DFT results

compound & symmetry & case & method & remark & result \\
\hline
orthorhombic LiHg$_2$InS$_4$ & Pmn2$_1$, No. 31 & - & r²SCAN+D3(BJ)+SOC & doubtful: it includes the strain energy of another functional's geometry & formation energy per atom -0.7 eV atom⁻¹ \\
orthorhombic Y$_3$GaSi$_3$ & Imm2, No. 44 & neutral vacant silicon site ($\mathrm{Va_{Si}}$) (7-fold site), 35-atom supercell & PBEsol & - & density of states N(E) averaged over approximately E$_F$ ± 0.4 eV 0.554 states/eV per atom \\
monoclinic CuIrS$_2$(100) surface & P2$_1$/m, No. 11 & film 11.8 angstroms in thickness & r2SCAN & - & electron affinity (EA) 4.4 eV \\
MgF2 & Pbcn & Bi substituting for Mg, 1 in 8 & PBEsol+SOC & doubtful: the moment doesn't fit the electron count, so bands are partly filled on this k-mesh & total spin moment m$_s$ of the cell 0.696 μ_B; maximum spin magnetic moment on a single atom 0.298 μ_B; highest atom-resolved orbital moment m$_L$ in absolute value 0.233 μ_B \\
tetragonal Sr$_2$CuFeO$_3$S(100) surface & P4/nmm, No. 129 & film 9.6 angstroms in thickness & HSE06 & doubtful: it includes the strain energy of another functional's geometry & E$_{surf}$ 0.9 J/m² \\
trigonal MgZnAl & P31m, No. 157 & neutral antisite aluminum on the zinc sublattice ($\mathrm{Al_{Zn}}$) (next to 3 Al and 6 Mg), relative to the pure elements, supercell of 27 atoms & optB88-vdW & doubtful: it includes the strain energy of another functional's geometry & energy of formation 0.4 eV \\
TaSnSe2 & P-6m2 & (11-20) surface, 5.1 Å film & PBEsol & doubtful & density of states N(E) averaged over approximately E$_F$ ± 0.2 eV 0.657 states/eV per atom \\
Cu$_2$Sb$_2$S$_5$ & - & cadmium substitutional on antimony ($\mathrm{Cd_{Sb}}$) in a sheet, substituted fraction x = 1/8 & r2SCAN & doubtful: the cells may differ in a second way, such as a distortion that only some of them made, so their differences needn't come from the stated change & cell length a 3.739 Å; unit cell dimension b 6.269 Å; thickness excluding van der Waals radii 6.061 Å; relative variation of the area per atom -0.040 % \\
monoclinic GeSH$_2$ & Cm, No. 8 & silicon substitutional on germanium ($\mathrm{Si_{Ge}}$), substituted fraction x = 1/9 & B3PW91 & - & theoretical maximum bandgap in the neighbourhood of the Fermi energy 3.306 eV; theoretical energy gap between occupied and unoccupied states 3.306 eV \\
SrCo4Ge6 & I-42m & - & SevenNet-0 (machine-learned potential) & - & compression modulus 108 GPa \\
WP4 & C2/c & - & mBEEF & - & density of states N(E) averaged over approximately E$_F$ ± 0.4 eV 0.115 states/eV per atom \\
trigonal Cd$_2$Zn$_4$S$_3$Se$_3$ & P3m1, No. 156 & neutral sulfur self-interstitial ($\mathrm{S_{i}}$), 48-atom supercell & r2SCAN & - & theoretical maximum bandgap in the neighbourhood of the Fermi energy 1.186 eV; theoretical energy gap between occupied and unoccupied states 1.186 eV \\
cubic Cs$_2$RbFeF$_6$ & Fm-3m, No. 225 & neutral lithium interstitial ($\mathrm{Li_{i}}$), 30-atom supercell & PBEsol & - & total spin moment m$_s$ of the cell 14 μ_B; maximum spin magnetic moment on a single atom 3.916 μ_B \\
tetragonal Zr$_2$Ge(001) surface & P4/nmm, No. 129 & film 7.7 angstroms in thickness & LDA & - & density of states N(E) averaged over approximately E$_F$ ± 0.2 eV 1.411 states/eV per atom \\
Zr6AlN & R-3 & (11-20) surface, 12.6 Å film & r2SCAN & - & mean nearest-neighbour distance 2.323 Å; distance between the top and bottom atomic planes of the slab 11.57 Å; minimum interatomic distance 2.084 Å \\
monoclinic Sn$_3$Ge$_2$Si$_7$ & Cm, No. 8 & neutral vacant tin site ($\mathrm{Va_{Sn}}$) (next to 1 Ge, 1 Si and 2 Sn), relative to the pure elements, supercell of 36 atoms & AM05 & doubtful: it includes the strain energy of another functional's geometry & energy of formation 0.9 eV \\